r2SCAN meta-GGA predicts that the (1 0 -1) surface plane of K2Ta2MoTeO12 (C2) has a γ_surf of 1.2 J/m2.
r2SCAN meta-GGA predicts that the (1 0 1) surface plane of Sr2ThO4 (Pbam) has a γ_surf of 1.0 J/m2.
r2SCAN meta-GGA gives Zr6Zn23Si (Fm-3m) a heat of formation of -0.3 eV/atom.
r2SCAN meta-GGA gives CdSnP8O22 (P-1) a D_calc of 3.11 g/cm^3, a ΔE vs. competing phases of 15 meV per atom and an E_coh per atom of 5.05 eV/atom.